DFT results

Within HSE06 on r2SCAN geometries, an O atom (bonded to 1 Ga and 2 Zn at 1.84 to 1.97 Å) in amorphous InGaZnO4 (defect-free, quenched sample 3) (remark: such values missed their lab check; a learned potential made the glass) is found to have a ¹⁷O quadrupole coupling constant (C_Q) of 5.34 MHz.
An O atom (bonded to 3 In; 3.44 Å from the defect) at an O vacancy (charge 0; the missing O was bonded to 1 In, 1 Ga and 1 Zn; nearest metals Ga at 1.5 Å, In at 1.9 Å, Zn at 2.5 Å, Ga at 3.4 Å and Zn at 3.5 Å) in amorphous InGaZnO_x (In/Ga/Zn molar ratio 2/1/1) was studied in LAK on r2SCAN geometries (remark: such values missed their lab check; a learned potential made the glass), where its ¹⁷O quadrupole coupling constant (C_Q) equals 3.72 MHz.
An O atom (bonded to 1 In, 2 Ga and 1 Zn at 1.96 to 2.19 Å) in amorphous In-Ga-Zn oxide (In:Ga:Zn = 1:3:2) (defect-free, quenched sample 5) was studied in r²SCAN (remark: such values missed their lab check; a learned potential made the glass), where its ¹⁷O quadrupole coupling constant (C_Q) equals -1.51 MHz and its quadrupolar asymmetry equals 0.40.
An O atom (bonded to 2 In, 1 Ga and 1 Zn; 3.81 Å from the defect) at interstitial H (charge +1; as a hydroxyl; nearest metals Ga at 2.5 Å, In at 2.5 Å, In at 2.6 Å, Ga at 2.7 Å and In at 2.8 Å) in amorphous InGaZnO_x (In/Ga/Zn molar ratio 4/2/3) was studied in LAK on r2SCAN geometries (remark: such values missed their lab check; a learned potential made the glass), where its ¹⁷O quadrupole coupling constant (C_Q) equals 2.40 MHz.
Within HSE06 on r2SCAN geometries, an O atom (bonded to 2 Ga and 1 Zn; 2.89 Å from the defect) at an O vacancy holding two H (charge 0; as two H on metals; the missing O was bonded to 2 Ga and 2 Zn; nearest metals Ga at 1.9 Å, Zn at 2.3 Å, Zn at 2.7 Å, Zn at 3.0 Å and Ga at 3.0 Å) in a-Ga-Zn-O (cation ratio Ga:Zn = 1:1) (remark: such values missed their lab check; a learned potential made the glass) is found to have a ¹⁷O quadrupole coupling constant (C_Q) of 5.42 MHz.
Within LAK on r2SCAN geometries, an O atom (bonded to 1 Ga and 3 Zn; 2.99 Å from the defect) at an O vacancy holding one H (charge -1; as H on metal; the missing O was bonded to 1 In, 1 Ga and 2 Zn; nearest metals Ga at 1.5 Å, In at 1.9 Å, Zn at 2.2 Å, In at 3.0 Å and In at 3.6 Å) in amorphous In-Ga-Zn oxide (In:Ga:Zn = 2:1:2) (remark: such values missed their lab check; a learned potential made the glass; metals trap two of the electrons, and in HSE06 such forms are almost never as stable as charge +1) is found to have a ¹⁷O quadrupole coupling constant (C_Q) of -3.74 MHz.
An O atom (bonded to 3 In; 3.09 Å from the defect) at an O vacancy holding two H (charge 0; as two H on metals; the missing O was bonded to 1 In and 2 Ga; nearest metals Ga at 1.8 Å, In at 2.2 Å, Ga at 2.5 Å, Ga at 2.9 Å and Ga at 3.5 Å) in a-In-Ga-O (cation ratio In:Ga = 3:1) was studied in HSE06 on r2SCAN geometries (remark: such values missed their lab check; a learned potential made the glass), where its ¹⁷O quadrupole coupling constant (C_Q) equals 6.61 MHz.
An O atom (bonded to 2 Ga and 1 Zn; 3.27 Å from the defect) at an O vacancy holding one H (charge +1; as H on metal; the missing O was bonded to 2 In, 1 Ga and 1 Zn; nearest metals In at 2.1 Å, Zn at 2.2 Å, In at 2.2 Å, Ga at 2.4 Å and In at 3.6 Å) in amorphous InGaZnO_x (In/Ga/Zn molar ratio 10/1/1) was studied in r²SCAN (remark: such values missed their lab check; a learned potential made the glass), where its ¹⁷O quadrupole coupling constant (C_Q) equals 4.38 MHz and its quadrupolar asymmetry equals 0.26.
An O atom (bonded to 3 In and 1 Ga; 2.98 Å from the defect) at interstitial H (charge -1; as H on metal; nearest metals Ga at 1.7 Å, In at 2.0 Å, Ga at 3.3 Å, In at 3.3 Å and In at 3.4 Å) in a-In-Ga-O (cation ratio In:Ga = 1:1) was studied in HSE06 on r2SCAN geometries (remark: such values missed their lab check; a learned potential made the glass; usually not the lowest form at this charge), where its ¹⁷O quadrupole coupling constant (C_Q) equals 3.81 MHz.
Within r²SCAN, an O atom (bonded to 1 In and 2 Ga; 3.34 Å from the defect) at an O vacancy holding one H (charge -1; as H on metal; the missing O was bonded to 1 In, 1 Ga and 2 Zn; nearest metals Zn at 1.9 Å, Zn at 1.9 Å, In at 2.5 Å, Ga at 2.9 Å and In at 3.4 Å) in amorphous InGaZnO_x (In/Ga/Zn molar ratio 1/1/2) (remark: such values missed their lab check; a learned potential made the glass; it may ionize in a larger cell; metals trap two of the electrons, and in HSE06 such forms are almost never as stable as charge +1; includes a lasting rearrangement of the glass) is found to have a ¹⁷O quadrupole coupling constant (C_Q) of 4.33 MHz and a quadrupolar asymmetry of 0.79.
Within r²SCAN, an O atom (bonded to 3 Ga at 1.79 to 2.08 Å) in amorphous InGaZnO_x (In/Ga/Zn molar ratio 2/2/1) (sample 4, generated by quenching, no defect introduced) (remark: such values missed their lab check; a learned potential made the glass) is found to have a ¹⁷O quadrupole coupling constant (C_Q) of 4.38 MHz and a quadrupolar asymmetry of 0.57.
An O atom (bonded to 4 Zn; 3.80 Å from the defect) at interstitial H (charge +1; as a hydroxyl; nearest metals Zn at 2.4 Å, Zn at 2.5 Å, Zn at 2.5 Å, Zn at 2.6 Å and Zn at 2.6 Å) in amorphous Ga-Zn oxide (Ga:Zn = 1:5) was studied in LAK on r2SCAN geometries (remark: such values missed their lab check; a learned potential made the glass), where its ¹⁷O quadrupole coupling constant (C_Q) equals 1.29 MHz.